Calculated properties

When tricarbonyl(1,3-cyclohexadiene)ruthenium adsorbed on bare W(110) (coverage 0.88 per nm², intact) is calculated with r2SCAN+rVV10 (remark: partly dissociated, with a bond stretched by over 18%), the shortest H-W bond length between adsorbate and surface is 1.95 angstrom, the largest adsorption-induced change in Ru-C bond length is 1.701 angstrom and the largest adsorption-induced change in C-O bond length is 0.187 angstrom. We ran HSE on an In-for-Hf substitution neighboring a N-for-O substitution in monoclinic HfO2 (#14) (charge +3, spin 1/2, on the O site with 3 Hf at a mean 2.08 Å, about C1 symmetry, nucleus: O with 1 N at 1.37 Å and 3 Hf at 2.24 to 2.38 Å, 1.37 Å from the atom with the most spin) and found that its ¹⁷O principal hyperfine coupling constant (smallest in magnitude) is 6.74 MHz, its principal component of A(¹⁷O) with the second-largest magnitude is 9.17 MHz, its largest-magnitude principal value of the ¹⁷O hyperfine tensor is -55.8 MHz and its A_iso^core(¹⁷O) is 15.1 MHz. We ran GGA-PBEsol on the band of the Ga-O stretch of O bonded to Ga and W (mixed with the W-O stretch of O bonded to Ga and W; one mode per cell) at the reacting site after the step O-WF5* + H2O → O-WF4(OH)* + HF (earlier: WF6 binds at O-H and loses F as HF) on a-InGaZnO4 surface at a coverage of 6.9 OH/nm² (1.2 nm² cell) (remark: not checked against measurements; one small patch, and a learned potential made the glass; the product may have lower forms; less sure, as it couples to atoms that were held) and found that its IIR per cell (E ⊥ surface) is 12 km/mol. We ran TASK on r2SCAN geometries on Zn2SnO4 (P4122) doped with Sb on 3.12% of the Zn sites (7.7×10²⁰ cm⁻³) (periodic array of neutral dopants, site beside 4 O, at the undoped r2SCAN lattice, site symmetry 2, no spin-orbit coupling) (remark: not checked against measurements) and found that its average energy of the Sb p-derived conduction-band level, referenced to the valence band maximum is 5.34 eV, its bottom of the Sb p level in the conduction band (above the valence band edge) is 4.87 eV, its upper edge of the Sb p band in the conduction band, relative to the VBM is 5.76 eV, its occupancy of the Sb-derived p level in the CB is 0.0 % and its share on Sb of the Sb p level in the conduction band is 31 %. When an O atom (bonded to 1 Ga and 3 Zn; 3.04 Å from the defect) at an O vacancy (charge 0; the missing O was bonded to 1 Ga and 3 Zn; nearest metals Ga at 1.4 Å, Zn at 1.7 Å, Zn at 2.0 Å, Zn at 2.3 Å and Zn at 3.4 Å) in amorphous gallium zinc oxide with an atomic Ga:Zn ratio of 1:5 is calculated with r²SCAN (remark: not checked against measurements; a learned potential made the glass; with the core hole its sign may differ), the initial-state contribution to the O 1s binding energy shift from the average over O atoms in the defect-free film is -0.14 eV and the initial-state O 1s core-level shift (CLS) from the same atom's binding energy in the pristine structure is -0.02 eV. When the gas-phase dissociative ionization e⁻ + SbCl3(NHMe2) → SbCl2(NHMe2) + Cl⁺ + 2 e⁻ is calculated with r2SCAN-D4//ωB97X-D3(BJ) (remark: not checked against measurements), the minimum energy thermochemically required for the reaction at 0 K is 16.54 eV. When an Al atom (in CH3AlCl; bonded to C and Cl, and to 2 O of the surface) of the adsorbed product of the step O-H* + AlMe2Cl → O-AlMeCl* + CH4 on hydroxylated m-ZrO2(-111) slab with 4.5 bridge-bonded OH per nm² of surface (coverage 0.75 per nm²) is calculated with r2SCAN ΔSCF on r2SCAN+rVV10 geometries (remark: its lab check passed, but had no case like this; its calibration, in a metal, may not carry over; the product may have lower forms), the BE(Al 2p3/2) relative to E_vac of the surface prior to adsorption (single-line experimental calibration) is 78.04 eV. We ran r²SCAN on a Zn atom (neighbours O at 1.88, 1.93 and 2.00 Å; nearest metal Zn at 2.63 Å; 1.56 Å from the defect) at an O vacancy with one H 4.0 Å away (charge 0; as H on metal; the missing O was bonded to 1 Ga and 3 Zn; the metals nearest to the vacant site are Zn at 1.6 Å, Zn at 1.7 Å, Zn at 1.8 Å, Zn at 3.5 Å and Zn at 3.5 Å) in amorphous oxide with a metal composition of In:Ga:Zn = 1:3:6 (remark: a learned potential made the glass; this form is never the stable one in HSE06) and found that its atomic s spin population ρs in the PAW sphere is 0.012 electrons, its p component of the local spin magnetization in the PAW sphere is 0.034 electrons and its d contribution to the atomic spin moment inside the PAW sphere is 0.030 electrons. We ran transition-state theory on rev-vdW-DF2 with r2SCAN+rVV10's prefactor on a lone Al ad-atom directly on ZrN(100), with no layer in between (remark: the same calculation in r2SCAN+rVV10 missed its lab check on barriers; the program warned about an electronic state) and found that its per-path rate constant for hopping in the lowest-barrier direction at 25 °C is 1.8e-05 s⁻¹, its per-path rate constant for hopping in the lowest-barrier direction at 100 °C is 0.062 s⁻¹, its per-path rate constant for hopping in the lowest-barrier direction at 250 °C is 660 s⁻¹ and its per-path rate constant for hopping in the lowest-barrier direction at 400 °C is 110000 s⁻¹. We ran rev-vdW-DF2 on *MoOBr2 → *MoOBr + *Br on Mo5Si3(110) (Si-terminated) and found that its length of the breaking Mo-Br bond in the transition state is 3.58 angstrom, its absolute value of the transition-state imaginary frequency, frozen slab is 21 cm^-1, its transition-state net Bader charge of the adsorbate is -1.17 e and its ZPE correction to the forward barrier is -0.03 eV. We ran RPBE on rescaled rev-vdW-DF2 geometries on one Rh-for-Si substitution 5.6 Å deep in ZrSi2(021) with Si termination (axes c < a < b) (remark: the same calculation in rev-vdW-DF2 missed its lab check on pure metals) and found that its Rh_Si defect formation energy with chemical potentials from solid Rh and solid Si is 0.89 eV. When a surface O atom (bonded to H and 2 Al, and to In of the adsorbate; donating an H bond to O; level with the adsorbate-free surface's top heavy atom) beside intact adsorbed In(NMe2)3 on hydroxylated α-Al2O3(0001), with 15.3 bridging OH per nm² (coverage 0.73 per nm²) is calculated with HSE06 ΔSCF on r2SCAN+rVV10 geometries (remark: its lab check passed, but had no case like this), the BE(O 1s) relative to E_vac of the surface prior to adsorption (single-line experimental calibration) is 536.05 eV and the O 1s relative binding energy (substrate line set to zero) is 1.90 eV. When an H atom (of a hydroxyl; nearest O at 0.973 and 2.24 Å; its O has Ga at 1.90 Å (which has 4 O), In at 2.27 Å (6 O), In at 2.60 Å (6 O)) at interstitial H (charge -1; as a hydroxyl; nearest metals Ga at 2.5 Å, In at 2.7 Å, In at 3.0 Å, Ga at 3.1 Å and Zn at 3.1 Å) in amorphous oxide with a metal composition of In:Ga:Zn = 1:2:1 is calculated with r²SCAN (remark: such values missed their lab check, which had only other elements; a learned potential made the glass; it may ionize in a larger cell; metals trap two of the electrons, and in HSE06 such forms are almost never as stable as charge +1), the ²H QCC (C_Q) is 0.274 MHz and the ηQ is 0.06. We ran binary-encounter-Bethe (BEB) theory on G0W0 levels//ωB97X-D3(BJ) on gaseous Ir(dmae) (name: (2-dimethylaminoethoxo)iridium) (remark: not checked against measurements) and found that its 50 eV total electron ionisation (EI) cross-section is 25.7 Å², its 70 eV total electron ionisation (EI) cross-section is 26.6 Å², its 100 eV total electron ionisation (EI) cross-section is 25.7 Å², its 200 eV total electron ionisation (EI) cross-section is 20.3 Å², its 500 eV total electron ionisation (EI) cross-section is 11.9 Å² and its 1000 eV total electron ionisation (EI) cross-section is 7.20 Å². We ran r²SCAN on a Ga atom (with a share of the trapped electrons; neighbours O at 1.86, 1.88 and 1.94 Å; nearest metal Zn at 2.53 Å; 1.56 Å from the defect) at an O vacancy (charge 0; the missing O was bonded to 1 Ga and 3 Zn; nearest metals Ga at 1.6 Å, Zn at 1.7 Å, Zn at 1.9 Å, Zn at 2.4 Å and Zn at 3.4 Å) in amorphous In-Ga-Zn oxide (In:Ga:Zn = 2:1:3) (remark: a learned potential made the glass) and found that its additional s electron count in the atom's sphere compared with its defect-free value is 0.07. When the elementary step AlHBr* → AlBr* + H* on D0₂₃-type ZrAl3(110) with Al termination is calculated with rev-vdW-DF2 (remark: this method puts whole depositions too far uphill), the ΔE of reaction with adsorbates at infinite separation is 0.10 eV. When the gas-phase reaction Cr(CO)5(NMe3) → Cr(CO)4(NMe3) + CO is calculated with a collision-limit estimate on CCSD(T)//PBE0-D3(BJ) (remark: not checked against measurements; the program warned about an electronic state), the maximum possible log10 k∞ at 200 °C, k∞ in s⁻¹ is 2.5, the maximum possible log10 k∞ at 300 °C, k∞ in s⁻¹ is 5.2 and the maximum possible log10 k∞ at 400 °C, k∞ in s⁻¹ is 7.0. When substitutional Cl on the O site in amorphous Ga-Zn-O (Ga:Zn = 1:2) (mean over sites) is calculated with HISS (remark: a learned potential made the glass; not checked against measurements; a lower hop is often missed; one hop doesn't show how mobile it is), the lowest single-hop migration barrier of Cl, charge +1 is 2.06 eV. We ran ωB97M-V/SMD//B3LYP-D4 with 12 explicit outer waters on [Ir(H2O)6]³⁺(aq) + C3H4N2(aq) ⇌ [Ir(C3H4N2)(H2O)5]³⁺(aq) + H2O (ligand, in any protonation state: imidazole) (remark: this method missed its lab check; the method's mean absolute error on like measurements is 2.5 log units; a structure keeps a stray imaginary mode) and found that its log10 of the stability constant at 25 °C is 12.1 and its ΔrG⦵(25 °C) is -69.0 kJ/mol. When oxygen-vacancy–fluorine complex near the interface of an amorphous HfO2 film on amorphous SiO2 (2.7 Å into the amorphous HfO2 from interface 1) is calculated with HISS (remark: one site in one model; a metastable level in HSE06; the glass itself may hold the carrier; the same calculation in HSE06 missed its lab check), the Fermi level above the amorphous HfO2 VBM at which charge states +1 and 0 have equal formation energy is 5.52 eV. We ran r2SCAN+rVV10 on a loss peak (mostly the symmetric stretch of H bonded to Mo and Si; the higher in wavenumber of 2 such) in the infrared difference spectrum (after less before, reacting groups only, field normal to the surface, 20 cm-1 line width) of the step SiH2Cl* → SiH2* + Cl* (earlier: SiH2Cl2 dissociates at its bond to Cl) on clean (110) surface of molybdenum (1.1 nm² cell) (remark: such values missed their lab check in r2SCAN+rVV10; the product may have lower forms) and found that its harmonic normal-mode frequency is 1544 cm^-1. We ran HISS on an ordinary As-As bond with an additional nitrogen atom close to the interface between an Al2O3 overlayer and As-terminated In0.5Ga0.5As(001) (1.2 Å into the In0.5Ga0.5As from interface 1, the upper As-terminated (001) face of In0.5Ga0.5As against Al2O3) (remark: one site in one model; includes a wider rearrangement of the stack; the same calculation in HSE06 missed its lab check) and found that its thermodynamic charge transition level ε(+1/-1) referenced to the In0.5Ga0.5As valence band maximum is 0.33 eV. We ran r2SCAN+rVV10 on one H2O molecule in amorphous MgAl2O4 (at one cell's bottleneck, centred 1.65 Å from the nearest atom of the undisturbed glass, closest contact H to O 1.27 Å, at the transition state) (remark: a learned potential made the glass; bonds of the glass change; for the intact gas, which may also react with the glass; the gas reacts beyond the saddle) and found that its highest harmonic vibrational wavenumber of the guest in the rigid glass is 3310 cm^-1, its rigid-host harmonic frequency ω of guest mode 2 (in descending order of frequency) is 1910 cm^-1, its 3rd highest harmonic vibrational wavenumber of the guest in the rigid glass is 1480 cm^-1, its 4th highest harmonic frequency from the guest-only partial Hessian is 1360 cm^-1, its 5th highest harmonic frequency from the guest-only partial Hessian is 990 cm^-1 and its 6th highest harmonic frequency from the guest-only partial Hessian is 840 cm^-1. We ran r2SCAN+rVV10//rev-vdW-DF2 on the reaction CH4* → CH3* + H* on Al/Co-terminated CoAl(110) precovered with 4.4 AlCl per nm² (0.91 nm² cell) (remark: not checked against measurements; the program warned about an electronic state; the slab's lower magnetic state isn't used) and found that its ΔE of reaction with adsorbates at infinite separation is -0.51 eV.